[rVV10] LaRhPdP₂ (P4/nmm): D(E) averaged from about 0.2 eV below to about 0.2 eV above EF = 0.400 states/eV per atom
[mTASK] SrCa₂Zn₃ (P4/mmm): D(E) averaged from about 0.2 eV below to about 0.2 eV above EF = 0.615 states/eV per atom
[HISS] FePt3Ga (C2/c), (100) surface, 4.4 Å film: D(E) averaged from about 0.2 eV below to about 0.2 eV above EF = 0.260 states/eV per atom, spin polarization near the Fermi level = 7.48 %, maximum local spin moment = 3.626 μ_B
[LDA] Y₃PtIn₅ (P6̄2m): D(E) averaged from about 0.2 eV below to about 0.2 eV above EF = 0.302 states/eV per atom
[mBEEF] CaNiSb₂ (P4/nmm), (100) surface, 8.6 Å film (remark: doubtful): D(E) averaged from about 0.2 eV below to about 0.2 eV above EF = 0.333 states/eV per atom
[PBEsol] Pd4BiAs3 (Imm2): D(E) averaged from about 0.2 eV below to about 0.2 eV above EF = 0.401 states/eV per atom
[r²SCAN] CoAl₅ (P3̄m1): D(E) averaged from about 0.2 eV below to about 0.2 eV above EF = 0.395 states/eV per atom, spin polarization near the Fermi level = -24.74 %, maximum local spin moment = 0.957 μ_B
[r²SCAN] CaLa₄Au₅ (P4/mmm), (110) surface, 10.4 Å film: D(E) averaged from about 0.2 eV below to about 0.2 eV above EF = 0.799 states/eV per atom
[HISS] Pd₃In (P6₃/mmc), (0001) surface, 20.4 Å film: D(E) averaged from about 0.2 eV below to about 0.2 eV above EF = 0.254 states/eV per atom
[HSE06] YRh2PdGa4 (R-3m), (11-20) surface, 6.3 Å film: D(E) averaged from about 0.2 eV below to about 0.2 eV above EF = 0.424 states/eV per atom
[r²SCAN] Y₅AsSb₄ (I4/mmm), (100) surface, 8.6 Å film: D(E) averaged from about 0.2 eV below to about 0.2 eV above EF = 0.153 states/eV per atom
[PBEsol] Hf₂CuGa₂ (P4/mbm), (100) surface, 9.5 Å film (remark: doubtful): D(E) averaged from about 0.2 eV below to about 0.2 eV above EF = 0.649 states/eV per atom
[r²SCAN] USi₃ (Pm3̄m), (111) surface, 11.5 Å film: D(E) averaged from about 0.2 eV below to about 0.2 eV above EF = 0.928 states/eV per atom
[HSE06] MgMnP (P4/nmm), (100) surface, 9.3 Å film: D(E) averaged from about 0.2 eV below to about 0.2 eV above EF = 0.204 states/eV per atom, spin polarization near the Fermi level = -39.91 %, maximum local spin moment = 3.982 μ_B
[r²SCAN] NiCu₅ (Amm2), (010) surface, 6.3 Å film: D(E) averaged from about 0.2 eV below to about 0.2 eV above EF = 0.413 states/eV per atom
[HSE06] ZrCu₂Zn (Fm3̄m), (110) surface, 8.7 Å film: D(E) averaged from about 0.2 eV below to about 0.2 eV above EF = 0.245 states/eV per atom
[HSE06] TaW₂Mo (P4mm), (110) surface, 4.5 Å film: D(E) averaged from about 0.2 eV below to about 0.2 eV above EF = 0.886 states/eV per atom
[HSE06] RhPd₂Cu₅ (I4/mmm), (100) surface, 5.7 Å film: D(E) averaged from about 0.2 eV below to about 0.2 eV above EF = 0.348 states/eV per atom
[HSE06] Nb₄SiBi₂ (I4/mcm), (100) surface, 10.5 Å film: D(E) averaged from about 0.2 eV below to about 0.2 eV above EF = 0.567 states/eV per atom
[PBEsol] VMn2Ga (Fm-3m), (110) surface, 8.1 Å film (remark: doubtful): D(E) averaged from about 0.2 eV below to about 0.2 eV above EF = 0.867 states/eV per atom, spin polarization near the Fermi level = -38.85 %, maximum local spin moment = 2.470 μ_B
[rev-vdW-DF2] NbAu₄ (I4/mmm), (101) surface, 8.6 Å film: D(E) averaged from about 0.2 eV below to about 0.2 eV above EF = 0.531 states/eV per atom
[rVV10] IrNiCuAl (F-43m), (110) surface, 8.2 Å film: D(E) averaged from about 0.2 eV below to about 0.2 eV above EF = 0.715 states/eV per atom
[PBEsol] La₂Y₄Sn₃O₂ (I4/mmm), (101) surface, 4.6 Å film: D(E) averaged from about 0.2 eV below to about 0.2 eV above EF = 0.903 states/eV per atom
[PBEsol+SOC] U₂N₃ (P3̄m1): D(E) averaged from about 0.2 eV below to about 0.2 eV above EF = 1.346 states/eV per atom, maximum local spin moment = 1.222 μ_B, magnitude of the largest atomic orbital magnetic moment = 1.223 μ_B
[HSE06] Mg₆Y₂Zr (P6/mmm), (112̄0) surface, 8.9 Å film: D(E) averaged from about 0.2 eV below to about 0.2 eV above EF = 0.970 states/eV per atom
[HSE06] Y₄ScAs₅ (I4/m): D(E) averaged from about 0.2 eV below to about 0.2 eV above EF = 0.061 states/eV per atom
[PBEsol] NiPtBi₂ (P3̄m1), (101̄0) surface, 11.1 Å film: D(E) averaged from about 0.2 eV below to about 0.2 eV above EF = 0.561 states/eV per atom
[HSE06] MgHf₄In₅ (P4/mmm), (101) surface, 9.2 Å film: D(E) averaged from about 0.2 eV below to about 0.2 eV above EF = 0.568 states/eV per atom
[LDA] V₅W₄Ru, slab model of the (101) surface, about 9 Å thick ({510} on the underlying cubic axes): D(E) averaged from about 0.2 eV below to about 0.2 eV above EF = 0.996 states/eV per atom
[r²SCAN] TaH₂, slab model of the (111) surface, about 10 Å thick, with N for the outermost H: D(E) averaged from about 0.2 eV below to about 0.2 eV above EF = 0.400 states/eV per atom
[r²SCAN] ScRuPtSn (I4̄m2), (100) surface, 6.4 Å film: D(E) averaged from about 0.2 eV below to about 0.2 eV above EF = 0.698 states/eV per atom
[PBEsol] MoAs₂ (C2/m), (110) surface, 12.1 Å film: D(E) averaged from about 0.2 eV below to about 0.2 eV above EF = 0.578 states/eV per atom